DFT results

Within ωB97M-V//r2SCAN+rVV10, the reaction Zn-O-H* + Hf(NMe2)4 → Zn-O-Hf(NMe2)3* + HNMe2 (next cycle's ligand exchange; following O-H* + ZnMe2 → O-ZnMe* + CH4 and then O-ZnMe* + H2O → O-Zn(OH)* + CH4; the grafted Zn is bonded to one O and one OH of the surface) on hydroxylated α-cristobalite SiO2(101) with 4.9 single silanols per nm² (1.63 nm² cell) (remark: r2SCAN+rVV10 missed its lab check on barriers; a barrierless path may exist; a lower path may exist) is found to have an Ea (relative to the adsorbed state) of 0.57 eV, a transition state energy with respect to the isolated reactants of -1.57 eV, a backward barrier from the adsorbed products of 1.28 eV and an overall kinetic barrier for reaction and desorption (largest cumulative climb between any state and a later one) of 1.36 eV.